Formula, Theory, Remark, Result
SrMg(100)/zirconium nitride (100) stack, r2SCAN+rVV10, -, ideal work of separation 1.50 J m-2; shortest interatomic distance across the interface 2.15 angstrom; contact potential difference Φ(SrMg) − Φ(ZrN) 1.24 eV
Cmcm TiSi2(010) on P42/nmc HfO2(001), r2SCAN+rVV10, this method failed a lab check: work of separation, ideal work of separation 2.42 J m-2
Fm-3m PbS(100) on Pnma Sb2Se3(100), r2SCAN+rVV10, -, ideal work of separation 0.292 J m-2; shortest interatomic distance across the interface 3.23 angstrom; interfacial dipole energy -0.00633 eV
"potassium magnesium fluoride (110)/orthorhombic perovskite barium titanate (010) stack, fit 2", r2SCAN+rVV10, -, ideal work of separation 2.21 J m-2; shortest interatomic distance across the interface 2.04 angstrom; interfacial dipole energy 0.325 eV